Within rev-vdW-DF2, solid In2(C12H27O4Si)2(Me)4 (C12H27O4Si has SMILES CC(C)(C)O[Si]([O-])(OC(C)(C)C)OC(C)(C)C) (molecular crystal, space group Pnn2, 2 formula units per primitive cell, hypothetical packing copied from the Al analogue) (remark: the real compound may be bridged, and far less volatile) is found to have a ρ_calc of 1.381 g/cm^3, a smallest lattice constant of 9.231 Å, a median(a, b, c) of 14.471 Å and a largest of the lattice parameters a, b and c of 14.704 Å. Be-doped wurtzite Zn₀.₆₇Mg₀.₃₃O with Be on 4.17% of cation sites (cell and ions relaxed to zero stress, single Zn₃₀Mg₁₆Be₂O₄₈ SQS cell) was studied in r2SCAN+rVV10, where its mass density ρ equals 4.732 g/cm^3, its effective polar phonon frequency normal to the c axis equals 450 cm⁻¹ and its effective polar phonon frequency along the c axis equals 417 cm⁻¹. Within rev-vdW-DF2, solid Cr(C9H12O3)(CO)3 (C9H12O3 has SMILES COc1cc(OC)cc(OC)c1) (molecular crystal, SG R3c, 2 f.u./primitive cell) is found to have a ρ_calc of 1.641 g/cm^3, a lattice constant a of 12.654 Å, a lattice constant c of 13.319 Å and a lowest zone-centre optical phonon wavenumber of 46 cm⁻¹. Within r2SCAN+rVV10, Ba-W co-doped m-Hf₀.₅Zr₀.₅O₂ (P21/c), 3.12 cat% Ba and 3.12 cat% W (cell and ions relaxed to zero stress, single Hf₁₅Zr₁₅BaWO₆₄ SQS cell) is found to have a mass density ρ of 8.023 g/cm^3 and an effective polar phonon frequency of 332 cm⁻¹. Within r2SCAN+rVV10, polar Pca2₁ HfO₂ containing La on 6.25% of cation sites together with compensating O-site vacancies on 1.56% of O sites ((001) film, in-plane biaxial strain 0%, a single quasi-random Hf₃₀La₂O₆₃ configuration) is found to have a mass density ρ of 10.200 g/cm^3 and an effective polar phonon frequency of 297 cm⁻¹. solid Mo(C5H8N2)(CO)5 (C5H8N2 has SMILES Cn1[c-][n+](C)cc1) (molecular crystal, space group Cc, 4 formula units per primitive cell, hypothetical packing copied from the Cr analogue) was studied in rev-vdW-DF2, where its ρ_calc equals 1.799 g/cm^3, its lattice repeat distance along the unique axis equals 10.318 Å and its lowest zone-centre optical phonon wavenumber equals 29 cm⁻¹. solid Nb2(OiPr)8(OMe)2 (molecular crystal, space group P-1, 1 formula unit per primitive cell, hypothetical packing copied from the Ta analogue) was studied in rev-vdW-DF2, where its ρ_calc equals 1.327 g/cm^3 and its lowest zone-centre optical phonon wavenumber equals 31 cm⁻¹. Within DFT-PBEsol, a random distribution of V on the Al sublattice of RuAl (No. 221) (2.8 defects per 100 lattice sites, i.e. 6% of the Al sublattice) is found to have a ρ_calc of 8.14 g/cm^3 and a ΔV/V0 vs. the defect-free crystal with equal site count (uncertainty ≥ 0.5 percentage points) of 0.0 %. Randomly distributed Ti_Ni substitutional defects in NiSi (No. 62) (12.0 defects per 100 lattice sites, i.e. 24% of the Ni sublattice) was studied in DFT-PBEsol (remark: the lattice partly rebuilt itself on relaxing; a cell changed shape, which a film might not allow), where its ρ_calc equals 5.50 g/cm^3 and its ΔV/V0 vs. the defect-free crystal with equal site count (uncertainty ≥ 0.5 percentage points) equals 7.3 %. Within r2SCAN+rVV10, Sc,Cl-codoped t-Hf₀.₅Zr₀.₅O₂ (P42/nmc) with 6.25% Sc on the cation sublattice and 3.12% Cl on the anion sublattice (cell and ions relaxed to zero stress, single Hf₁₅Zr₁₅Sc₂O₆₂Cl₂ SQS cell) (remark: the tetragonal cell is distorted, and is tetragonal only on average) is found to have a mass density ρ of 7.877 g/cm^3 and an effective polar phonon frequency of 253 cm⁻¹. dual cation-doped m-HfO₂ (P21/c) with Al on 6.25% and Gd on 6.25% of cation sites and charge-compensating vacancies on 3.12% of O sites (cell and ions relaxed to zero stress, single Hf₂₈Al₂Gd₂O₆₂ SQS cell) was studied in r2SCAN+rVV10, where its mass density ρ equals 9.563 g/cm^3 and its effective polar phonon frequency equals 326 cm⁻¹. solid Gd(C13H32N3Si2)2(C6H16NSi) (C13H32N3Si2 has SMILES CC(C)N=C([N-]C(C)C)N([Si](C)(C)C)[Si](C)(C)C, C6H16NSi has SMILES CC(C)[N-][Si](C)(C)C) (molecular solid, space group: P21/c, formula units per primitive cell: 4, packing: hypothetical, from the Ce analog) was studied in rev-vdW-DF2, where its ρ_calc equals 1.248 g/cm^3 and its lattice repeat distance along the unique axis equals 15.458 Å. solid Ti2(C7H12N3)4(NtBu)2 (C7H12N3 has SMILES C1CN=C2[N-]CCCN2C1) (molecular crystal, space group 61 (Pbca), unit cell of 4 formula units) was studied in rev-vdW-DF2, where its ρ_calc equals 1.313 g/cm^3, its smallest lattice constant equals 10.647 Å, its median(a, b, c) equals 15.055 Å and its largest of the lattice parameters a, b and c equals 24.948 Å. N,Cl-codoped tetragonal ZrO₂ (P42/nmc) with anion-site fractions of 1.56% N and 1.56% Cl (Zr₃₂O₆₂NCl periodic cell, no epitaxial constraint, relaxed lattice) was studied in r2SCAN+rVV10 (remark: the tetragonal cell is distorted, and is tetragonal only on average), where its mass density ρ equals 5.997 g/cm^3 and its effective polar phonon frequency equals 200 cm⁻¹. solid Bi2(Et)4Te (molecules packed in space group P43212, Z(primitive) = 4) was studied in rev-vdW-DF2, where its ρ_calc equals 3.121 g/cm^3, its lattice constant a equals 9.960 Å, its lattice constant c equals 14.197 Å and its lowest zone-centre optical phonon wavenumber equals 19 cm⁻¹. solid Cr(C7H9O2)3 (C7H9O2 has SMILES CC(=O)C1=C([O-])CCC1) (molecular solid, space group: P21/c, formula units per primitive cell: 4, packing: hypothetical, from the Al analog) was studied in rev-vdW-DF2, where its ρ_calc equals 1.501 g/cm^3 and its lattice repeat distance along the unique axis equals 15.492 Å. ZrO₂:(Sc,Mo) in the polar Pca2₁ phase, on 12.5% and 6.25% of cation sites respectively (cell and ions relaxed to zero stress, single Zr₂₆Sc₄Mo₂O₆₄ SQS cell) was studied in r2SCAN+rVV10, where its mass density ρ equals 5.802 g/cm^3 and its effective polar phonon frequency equals 299 cm⁻¹. Within DFT-PBEsol, randomly distributed I_Rh substitutional defects in Rh (No. 225) (defect-to-lattice-site ratio 5.8:100) is found to have a ρ_calc of 12.4 g/cm^3 and a ΔV/V0 vs. the defect-free crystal with equal site count (uncertainty ≥ 0.5 percentage points) of 3.5 %. solid Mg(C14H29N2Si)2 (C14H29N2Si has SMILES C[Si](C)(CN1CCCCC1)[N-]C1CCCCC1) (molecular crystal, space group P2/c, 4 formula units per primitive cell) was studied in rev-vdW-DF2, where its ρ_calc equals 1.151 g/cm^3 and its lattice repeat distance along the unique axis equals 10.099 Å. Within DFT-PBEsol, randomly placed Cu atoms on Ti sites in TiN (Fm-3m) (12.0 per 100 lattice sites, or 24% of the Ti sites) is found to have a ρ_calc of 5.74 g/cm^3 and a ΔV/V0 vs. the defect-free crystal with equal site count (uncertainty ≥ 0.5 percentage points) of 1.8 %. solid Eu(diglyme)(hfac)3 (molecular solid with P21/c symmetry, 4-formula-unit primitive cell, idealized ordered version of a disordered crystal) was studied in rev-vdW-DF2, where its ρ_calc equals 2.036 g/cm^3 and its lattice repeat distance along the unique axis equals 15.353 Å. solid Hf(C15H39N4Si3)(NHtBu) (C15H39N4Si3 has SMILES C[Si](C)(C)[N-]CCN(CC[N-][Si](C)(C)C)CC[N-][Si](C)(C)C) (molecular crystal, space group Cc, 2 formula units per primitive cell, hypothetical packing copied from the Zr analogue, an ordered model of a disordered crystal) was studied in rev-vdW-DF2, where its ρ_calc equals 1.452 g/cm^3, its lattice repeat distance along the unique axis equals 20.396 Å and its lowest zone-centre optical phonon wavenumber equals 26 cm⁻¹. Within DFT-PBEsol, randomly distributed S_Al substitutional defects in NiAl (No. 221) (2.8 defects per 100 lattice sites, i.e. 6% of the Al sublattice) is found to have a ρ_calc of 6.08 g/cm^3 and a ΔV/V0 vs. the defect-free crystal with equal site count (uncertainty ≥ 0.5 percentage points) of 0.7 %. Tb-substituted m-phase Hf₀.₅Zr₀.₅O₂ (P21/c) with a Tb cation fraction of 18.8% and a compensating O-vacancy fraction of 4.69% (cell and ions relaxed to zero stress, single Hf₁₃Zr₁₃Tb₆O₆₁ SQS cell) was studied in r2SCAN+rVV10, where its mass density ρ equals 7.881 g/cm^3 and its effective polar phonon frequency equals 333 cm⁻¹.